Calculations on Ni5V4 (#139) with DFT (r2SCAN) yield a permittivity at 633 nm (ε1) of 2.3 and a permittivity at 633 nm (ε2) of 40.
Calculations on Na3TiCl6 (P21/c) with r2SCAN+U yield a field gradient Vzz (Ti) of 9.14 ×10²¹ V/m², a field gradient's asymmetry (Ti) of 0.04, a quadrupole coupling size (Ti) of 54.6 MHz and a highest NQR line (Ti) of 11.7 MHz.
Calculations on Zn4Pt2Pd (#139) with DFT (r2SCAN) yield a colour CIELAB (L*) of 79, a colour CIELAB (a*) of 3, a colour CIELAB (b*) of 6 and a colour CIELAB (C*) of 7.
With DFT (r2SCAN), we obtain for Ga3Ir4MgCa2 (#115) a resistivity times mean free path along worst axis of 42.9 ×10⁻¹⁶ Ω m².